DFT results

* BiTh₃Te₂ (bismuth thorium telluride) (P4/mmm, No. 123): the bands' velocities (r2SCAN, with PBEsol's spin-orbit correction) plasma frequency (r2SCAN, with any SOC correction) 3.53 eV
* MgSb₂Se₄ (C2/m, No. 12): r2SCAN+rVV10 formation energy per atom -0.6 eV atom⁻¹